First-principles data

Crystal & Case & Functional & Remark & Energy barrier from a local minimum to a saddle point, largest along the path [eV] \\
\hline
otherwise adsorbate-free Si(001)-(2×1) & reaction GeH2C4H9* → GeH2* + H* + CH2C(CH3)2(g) (β-hydride elimination; the group's β H atom goes to a surface Si atom that is three or more bonds from its site) at the two atoms of one dimer (Si-GeH2C4H9 and Si-H), 2.36 nm² simulation cell & RPBE//r2SCAN+rVV10 & not checked against measurements; a lower path may exist; the saddle covers only part of the step & 1.17 \\